Calculated properties

Within optB88-vdW//r2SCAN+rVV10, the reaction N-H* + Hf(MeCp)2Me(OMe) → N-Hf(MeCp)2Me* + MeOH (Hf(MeCp)2Me(OMe) = methoxo(methyl)bis(methylcyclopentadienyl)hafnium) on Si(100)(2×1) saturated with one NH2/H pair per dimer (all NH2 on one side of the row) (A = 1.18 nm² per cell) (remark: r2SCAN+rVV10 missed its lab check on barriers; a lower path may exist) is found to have an ETS relative to the separated reactants of 0.11 eV.

Within transition-state theory on rev-vdW-DF2//r2SCAN+rVV10, the reaction O-[C3H9Si]* + Hf(NMe2)4 → O-Hf(NMe2)3* + [C3H9Si]NMe2 (Hf(NMe2)4 = tetrakis(dimethylamido)hafnium) at a full inhibitor layer of (dimethylamino)trimethylsilane (bound by SiMe3(NMe2) → SiC3H9* + C2H6N*; 1.1 per nm²) on (110)-oriented Mo with a (2×1) superstructure of O in threefold hollows (one O per two surface Mo atoms) (10 Pa gas pressure, 1.82 nm² cell) (remark: not checked against measurements; from a constrained structure, not a true saddle; the top is only an upper limit; the top may be a constrained point on the way into the layer; with estimated vibrations) is found to have a log10[k(250 °C)/s⁻¹] for the adsorbed precursor state reacting of -14.0.